Simulation summary

Crystal, Space group, System, Theory, Remark, Result
ordered W0.25Mo0.75Se0.25Te1.75, "Pm, monoclinic", -, vdW-DF-cx, -, calculated Eg 0.00 eV
InN3Sc2, "P-3m1, trigonal", "substitutional lead impurity at the indium site, +3% (0001) biaxial strain ({111} of the parent cubic lattice), 1 out of 4 replaced", SevenNet-0 (machine-learned potential), -, substitutional energy 1.90 eV
NiPdSi2(110) slab, "Pmm2, orthorhombic", film thickness 4.6 Å, DFT-r2SCAN, -, electronic density of states near the Fermi level (within about 0.2 eV) 0.258 states/eV per atom
CNa4O6Zr, "C2, monoclinic", -, PET-MAD-S 1.6+D3(BJ) (machine-learned potential), -, mean atomic volume 13.8 Å^3/atom
F2I2KY, "R3m, rhombohedral", "two-dimensional (2D) nanosheet, thickness 1 layer", PBE+D3(BJ), -, cleavage energy Ecl 0.79 J/m^2
InGa4P5, Imm2, -, DFT-PBE, -, calculated Eg 1.19 eV
Pt3Ni4Ge3Si, P3m1, "Sb substituting for Ge (next to 3 Ni and 3 Pt), 16.7% Sb", MS2, -, electronic density of states near the Fermi level (within about 0.4 eV) 0.430 states/eV per atom
aluminium antimonide(110) slab, "F-43m, cubic", film thickness 8.7 Å, DFT-r2SCAN, -, ⟨dNN⟩ 2.659 Å; slab thickness between the outermost nuclei 7.112 Å; smallest interatomic separation 2.646 Å
ordered Cd0.5Zn0.5Al0.5Ga1.5O4, "Cm, monoclinic", -, DFT-PBE, -, ΔH_mix relative to CdZnGa4O8 (C2/m) and CdZnAl4O8 (C2/m) 10.31 meV/atom
B2 IrAl, Pm-3m, "neutral Al-on-Ir antisite, 32-atom cell", r2SCAN+rVV10, doubtful, electronic density of states near the Fermi level (within about 0.4 eV) 0.223 states/eV per atom
ordered PbS0.5Te0.5(11-20) slab, "R-3m, rhombohedral", film thickness 8.7 Å, DFT (LDA), -, ionization energy 4.91 eV
ordered W0.5Mo0.5Si2, -, "(100) surface slab, approximately 8 Å in thickness, {001}-oriented in the parent tetragonal frame, aluminum in place of the outermost silicon", DFT-PBEsol, -, E_vac − EF 3.36 eV